1. Ru1 Ti3(100) (space group #71), slab thickness = 9.2 Å: optB88-vdW (remark: doubtful: it includes the strain energy of another functional's geometry) surface energy per unit area 2.5 J m⁻²
2. Au1 La2 Rh3 Sb4 (space group #115), neutral Rh antisite on the Sb site (site 3 of 3), supercell size: 30 atoms: r2SCAN+SOC electronic density of states near the Fermi level (within about 0.4 eV) 0.564 states/eV per atom
3. D019 Ti3Sn (space group P63/mmc), (10-10) surface, 10.1 Å film: rev-vdW-DF2 electronic density of states near the Fermi level (within about 0.2 eV) 1.513 states/eV per atom
4. Ge2 Nb2 Si4 W1 (space group #5): PET-OMAD-S (machine-learned potential) bulk modulus 172 GPa
5. Co4 Cu1 (space group #87): SevenNet-l3i5 (machine-learned potential) (remark: without LO-TO splitting) maximum zone-center phonon frequency (no LO-TO splitting) 235 1/cm
6. F5 Lu1 Sr1 (space group #15): DFT-HSE06 calculated bandgap 9.3 eV
7. Cl4 Gd2 S1(001) (space group #15), slab thickness = 10.3 Å: DFT-PBEsol magnetization M 2.0 μ_B/atom
8. BaAg2Bi2 (space group P-1), Pb substituting for Ag (6-fold site), 1 in 12: DFT (LDA) (remark: doubtful: it includes the strain energy of another functional's geometry) substitution energy 0.6 eV
9. Cs2Po5 (space group C2/m), (001) surface, 10.6 Å film: DFT-HSE06 calculated bandgap 0.7 eV
10. La2FePdO6 (space group R-3), (11-20) surface, 11.3 Å film: DFT-HSE06 (remark: not the ground state) ionization potential (IP) 5.2 eV
11. In2 La1 Mg6 (space group #123), In-site Ga, sublattice concentration 1/8: DFT-HSE06 electronic density of states near the Fermi level (within about 0.4 eV) 0.319 states/eV per atom
12. F1 I2 K1 Sn1 (space group #11), nanosheet, N = 2 layers: r2SCAN+D3(BJ) (remark: doubtful) effective mass of electrons 0.55 m0
13. Co3Zn (space group P4/mmm), (110) surface, 3.6 Å film: DFT-PBEsol electronic density of states near the Fermi level (within about 0.2 eV) 1.276 states/eV per atom, largest on-site spin moment 1.759 μ_B
14. MgLa2GeO6 (space group R-3), Cr substituting for Ge, 1 in 4: DFT-HSE06 (remark: doubtful: it includes the strain energy of another functional's geometry) substitution energy -0.3 eV
15. Al1 Ga1 Ti1(001) (space group #141), slab thickness = 12.0 Å: DFT-r2SCAN surface energy per unit area 1.8 J m⁻²
16. Ag12 Au2 In5, film, in (100) orientation,, ca. 13 Å thick, in the ordered crystal's own setting: vdW-DF2 calculated bandgap 0.0 eV
17. Ba2 La1 O6 Ru1 (space group #2), Ba-site Lu, sublattice concentration 1/6: HISS (remark: not the ground state; doubtful) calculated widest DOS gap near the Fermi level E<sub>F</sub> 0.923 eV
18. Nb4 Ni1 Pd1 S8 (space group #2): PET-OMat-S (machine-learned potential) bulk modulus 94 GPa
19. MgSn5Te6 (space group C2/m), (010) surface, 6.6 Å film: rVV10 (remark: doubtful: it includes the strain energy of another functional's geometry) surface energy per unit area 0.5 J m⁻²
20. Ru4Ni (space group Immm), (010) surface, 7.4 Å film: DFT-HSE06 (remark: doubtful: it includes the strain energy of another functional's geometry) surface energy per unit area 3.2 J m⁻²
21. Ag1 B1 Pd1 Pt1(11-20) (space group #160), slab thickness = 4.6 Å: r2SCAN+SOC electronic density of states near the Fermi level (within about 0.2 eV) 0.407 states/eV per atom
22. 3C-SiC (space group #216): PBE0 calculated widest DOS gap near the Fermi level E<sub>F</sub> 2.949 eV, calculated HOMO-LUMO energy gap ΔE<sub>HL</sub> 2.949 eV [lab value: band gap 2.3 eV (β, sphalerite, 298 K)]
23. Au2 In1 Mg3 (space group #123): r2SCAN+D4 (remark: doubtful: it includes the strain energy of another functional's geometry) formation energy per atom -0.5 eV/atom
24. Ru5NiAl6 (space group P4/mmm), Mn substituting for Ru (site 3 of 3), 1 in 20: DFT-r2SCAN substitution energy 0.4 eV
25. Hf5Ge3N (space group P63/mcm), neutral Ge vacancy, 36-atom cell, from the pure elements: DFT-r2SCAN defect formation enthalpy ΔH<sub>f</sub> 3.6 eV
26. Ca1 Cu2 Zn3 (space group #191): TASK electronic density of states near the Fermi level (within about 0.4 eV) 0.403 states/eV per atom
27. S3 Sc2 Se3 Zr2 (space group #6): HISS calculated bandgap 0.0 eV
28. Ba3 Bi1 O9 Rh2 (space group #164), neutral C at an interstitial site, 30-atom cell, chemical potentials of the pure elements: DFT-HSE06 (remark: doubtful: it includes the strain energy of another functional's geometry) defect formation enthalpy ΔH<sub>f</sub> -1.8 eV
29. GdNbO4 (space group C2/c), H substituting for O (4-fold site), 6.25% H: DFT-PBEsol total spin magnetic moment of the cell 27 μ_B, largest on-site spin moment 6.844 μ_B
30. Cr1 Cu1 In1 S4 (space group #74), Cu-site Fe, sublattice concentration 1/4: MACE-MPA-0 (machine-learned potential) substitution energy 0.0 eV
31. Hg2Zn5S4Se3 (space group Cm), neutral Hg-on-S antisite (site 1 of 4), 42-atom cell, from the pure elements: DFT-HSE06 (remark: doubtful: it includes the strain energy of another functional's geometry) defect formation enthalpy ΔH<sub>f</sub> 4.7 eV
32. TbAu2Si2 (space group I4/mmm), (100) surface, 4.2 Å film: DFT-PBEsol electronic density of states near the Fermi level (within about 0.2 eV) 1.712 states/eV per atom, spin polarisation in the vicinity of the Fermi level -82.74 %, largest on-site spin moment 5.755 μ_B